{"formula": "Mg-V co-doped wurtzite AlN with 33.3% Mg and 16.7% V on the cation sites", "case": "zero stress, one Al24Mg16V8N48 special quasirandom structure (SQS), single-domain", "xc": "r2SCAN+rVV10", "remark": "not checked against measurements; functionals disagree widely", "piezoelectric tensor component e33 [C m⁻²]": 2.13}
{"formula": "pristine Rh(111)", "case": "O atom (bonded to 2 H, and to Rh of the surface) of intact adsorbed H2O, at a coverage of 1.01/nm²", "xc": "r2SCAN ΔSCF on r2SCAN+rVV10 geometries", "remark": "not checked against measurements", "O 1s CLS relative to O coordinated to 2 H in an isolated H2O molecule, with the pre-adsorption surface work function added [eV]": -1.61, "initial-state O 1s CLS vs O bonded to 2 H in H2O(g), after adding Φ of the adsorbate-free surface [eV]": 2.36, "screening contribution to the O 1s binding energy shift with respect to O bound to 2 H in gaseous H2O, with the work function of the adsorbate-free surface added [eV]": -3.97}
{"formula": "Sb⁻ formation from gaseous Sb(NH2) by electron attachment with loss of neutral NH2", "xc": "ωB97M-V//ωB97X-D3(BJ)", "remark": "not checked against measurements; a ground state's spin is unsure", "minimum energy thermochemically required for the reaction at 0 K [eV]": 1.32}
{"formula": "amorphous Si3N4 with surface densities of 4.3 NH2 and 4.3 NH per nm²", "case": "reaction N-H* + Si2Cl6 → N-Si(SiCl3)Cl2* + HCl, supercell area of 1.16 nm²", "xc": "optB88-vdW//r2SCAN+rVV10", "remark": "r2SCAN+rVV10 missed its lab check on barriers; includes a surface proton's move; its edge-sharing tetrahedra may be unusually reactive; one patch of a glass that a learned potential made; the slab has a lower form", "surface reaction barrier starting from the adsorbed state [eV]": 0.74}
{"formula": "gaseous AlMe3(PH3)", "xc": "PBE0-D3(BJ)", "μ [D]": 3.48, "E_HOMO [eV]": -7.05, "calculated ΔE_HOMO-LUMO [eV]": 6.47, "E_ZPE [kJ/mol]": 348.3, "standard absolute molar entropy, 298 K [J/(mol K)]": 424, "harmonic ν̃ of the most intense IR band [cm^-1]": 705}
{"formula": "Ruddlesden-Popper Ba3Ti2O7", "case": "(001) film at 0% biaxial strain, space group Fmm2", "xc": "r2SCAN+rVV10", "remark": "not checked against measurements", "⟨Ba–X⟩ bond length [Å]": 2.802, "shortest nearest-neighbour bond length at Ba sites [Å]": 2.736, "ECN of Ba": 9.9, "largest barium shift from the ideal position [Å]": 0.07, "⟨Ti–X⟩ bond length [Å]": 1.972, "shortest nearest-neighbour bond length at Ti sites [Å]": 1.900}
{"formula": "formation of AsH3 and InCl3(H2O) from HCl and InCl2(AsH2)(H2O) in aqueous solution", "case": "1 M in pure H2O, no dissociation, no explicit solvent waters", "xc": "ωB97M-V/SMD//B3LYP-D4", "remark": "checked against only a few measurements", "Gibbs free energy of reaction at 25 °C [kJ/mol]": -31.0, "electronic energy of reaction [kJ/mol]": -27.2}
{"formula": "polar orthorhombic (Pca21) Hf0.5Zr0.5O2 with Dy on 6.25% of the cation sites and compensating vacancies on 1.56% of the O sites", "case": "stress-free, one quasi-random Hf15Zr15Dy2O63 cell, uniform polarization reversal with oxygen crossing the cation planes, through Pbcm", "xc": "LDA", "remark": "the same calculation in r2SCAN+rVV10 missed its lab check; real films switch at far lower fields", "intrinsic Ec from the steepest slope of the path (forward) [MV/cm]": 18.0, "intrinsic Ec from the steepest slope of the path (backward) [MV/cm]": 16.7}
{"formula": "wurtzite zinc(II) oxide", "sg": "P63mc", "case": "Au_Zn defect, q = -1, with off-site relaxation of the gold atom", "xc": "PBEsol", "interatomic distance between Au and the closest of the oxygen atoms neighboring it or its unrelaxed position [Å]": 2.05, "Au–O stretching force constant for the nearest O among the neighbors of Au and of its initial site [eV/Å²]": 11.6, "d(Au–O) for the 2nd closest O neighboring Au or its starting site [Å]": 2.06, "k_stretch(Au–O) for the 2nd nearest O neighbouring Au or its starting site [eV/Å²]": 10.7, "interatomic distance between Au and the closest of the zinc atoms neighboring it or its unrelaxed position [Å]": 2.57, "Au–Zn stretching force constant for the nearest Zn among the neighbors of Au and of its initial site [eV/Å²]": 4.5}
{"formula": "F-terminated amorphous Al2O3 (7.2 F nm⁻²)", "case": "Si atom (in F3Si; bonded to 3 F, and to O and F of the surface) of reacted SiF4 (split into F3Si (on Al, F and O) and F (on Al)), at a coverage of 0.90/nm²", "xc": "HSE06 ΔSCF on r2SCAN+rVV10 geometries", "remark": "not checked against measurements; one small patch, and a learned potential made the glass; the surface is metastable, as it has a lower form; other products may be lower", "Si 2p3/2 core-level shift with respect to Si bound to 4 F atoms in gaseous SiF4 [eV]": -0.90}
{"formula": "amorphous SiO2 surface bearing 4.1 OH groups per nm²", "case": "reaction O-[C3H9Si]* + Hf(NO3)4 → O-Hf(NO3)3* + [C3H9Si]NO3 at a full inhibitor layer of (dimethylamino)trimethylsilane (bound by SiMe3(NMe2) + H* → SiC3H9* + C2H7N; 2.8 per nm²), less one molecule per cell,, A = 1.45 nm², P = 10 Pa", "xc": "transition-state theory on ωB97M-V//r2SCAN+rVV10", "remark": "not checked against measurements; one patch of a glass that a learned potential made; the slab has a lower form; with estimated vibrations", "common logarithm of the forward reaction rate coefficient (per second, from the adsorbed state) at 250 °C": -5.4}
{"formula": "gaseous FeO", "case": "name: iron monoxide", "xc": "r2SCAN-D4//ωB97X-D3(BJ)", "remark": "not checked against measurements", "vertical EA [eV]": 1.34, "adiabatic electron affinity [eV]": 1.38, "vertical photodetachment energy of the anion [eV]": 1.43}